formula & symmetry & case & method & remark & result \\
\hline
tetragonal W$_{5}$Si$_{3}$ & I4/mcm, tetragonal & W5Si3-type structure, in shear on (110) along [001], other stresses relaxed & r2SCAN meta-GGA & this method missed its lab check & theoretical shear strength at the first true-stress peak 16.8 GPa; theoretical strength as a fraction of the shear modulus (τ$_{th}$/μ) 0.147 \\
Ge & Fd$\bar{3}$m, cubic & periodically ordered alloy containing 1 Se_Ge per 16 Ge lattice sites, neutral Ge15Se cell of symmetry F-43m, in shear on (111) along [11-2], other stresses relaxed & HSE06 on r2SCAN geometries & not checked against measurements; earlier instabilities weren't tested & theoretical shear strength estimated at the r2SCAN peak-stress strain 4.82 GPa \\
cubic TiN & Fm$\bar{3}$m, cubic & in shear on (111) along [1-10], other stresses relaxed & r2SCAN meta-GGA & this method missed its lab check; in r2SCAN an instability sets in before the peak & theoretical shear strength at the first true-stress peak 34.6 GPa; theoretical strength as a fraction of the shear modulus (τ$_{th}$/μ) 0.155 \\
cubic InAs & F$\bar{4}$3m, cubic & under a constant hydrostatic pressure of 4 GPa, in shear on (111) along [11-2], other stresses relaxed, stress and strain counted from the hydrostatic state & DFT (PBEsol) & not checked against measurements & theoretical shear strength at the first true-stress peak 2.49 GPa; engineering shear strain γ$_{m}$ corresponding to the stress maximum 24.5 % \\
tetragonal TiO$_{2}$ & P4$_{2}$/mnm, tetragonal & rutile-type structure, in shear on (110) along [001], other stresses relaxed & RPBE & the same calculation in r2SCAN missed its lab check; in r2SCAN an instability sets in before the peak & theoretical shear strength at the first true-stress peak 19.2 GPa \\
hexagonal TaSi$_{2}$ & P6$_{2}$22, hexagonal & C40 structure, in shear on (0001) along [-12-10], other stresses relaxed & RPBE & the same calculation in r2SCAN missed its lab check & theoretical shear strength at the first true-stress peak 19.4 GPa \\
cubic Ag & Fm$\bar{3}$m, cubic & in shear on (111) along [1-10], other stresses relaxed & DFT (PBEsol) & the same calculation in r2SCAN missed its lab check & theoretical shear strength at the first true-stress peak 1.79 GPa \\
cubic HfN & Fm$\bar{3}$m, cubic & in shear on (110) along [1-10], other stresses relaxed & DFT (PBEsol) & the same calculation in r2SCAN missed its lab check; in r2SCAN an instability sets in before the peak & theoretical shear strength at the first true-stress peak 28.1 GPa \\